Calculated properties

Formula; Space group; Case; Theory; Remark; Result
alpha-Ga2O3; -; P_i defect; r²SCAN; -; "d_NN(P–O) at q = +5 1.72 Å; d_NN(P–O) at q = +3 1.59 Å; d_NN(P–O) at q = +1 1.75 Å"
tungsten oxide (WO3); P21/c, monoclinic; P_i defect; r²SCAN; -; "d_NN(P–O) at q = +5 1.51 Å; d_NN(P–O) at q = +3 1.65 Å"
lead zirconium titanium oxide (Pb2ZrTiO6); R3m, rhombohedral; P_Pb defect, Wyckoff 3a site, 9-fold coordinated by O, mean neighbour distance 2.77 Å; r²SCAN; this charge state isn't settled; "d_NN(P–O) at q = +3 1.51 Å; displacement of P from the lattice site in charge state +3 1.11 Å; d_NN(P–O) at q = +1 1.64 Å; displacement of P from the lattice site in charge state +1 0.83 Å; d_NN(P–O) at q = 0 1.64 Å; displacement of P from the lattice site in charge state 0 0.80 Å"
wurtzite BeO; P63mc, hexagonal; P_i defect; r²SCAN; "the guest may have taken a host atom's site; this charge state isn't settled"; "d_NN(P–O) at q = +3 1.62 Å; d_NN(P–Be) at q = -3 1.90 Å"
ZrSiO4; I41/amd; P on Zr's site; DD-RSH-CAM; -; "d_NN(P–O) at q = -3 1.74 Å; displacement of P from the lattice site in charge state -3 0.59 Å"
zirconium oxide (ZrO2); Pca21, orthorhombic; P_i defect; HSE; this charge state isn't settled; "d_NN(P–O) at q = +5 1.68 Å; d_NN(P–O) at q = +3 1.57 Å; d_NN(P–O) at q = +1 1.65 Å"
wurtzite ZnO; P63mc; interstitial P; r²SCAN; -; "d_NN(P–O) at q = +1 1.59 Å; d_NN(P–O) at q = 0 1.61 Å"
YAG (Y3Al5O12); Ia-3d, cubic; P_i defect; DD-RSH-CAM; -; "d_NN(P–O) at q = +5 1.52 Å; d_NN(P–O) at q = +3 1.56 Å; d_NN(P–O) at q = +1 1.61 Å; d_NN(P–O) at q = -1 1.77 Å"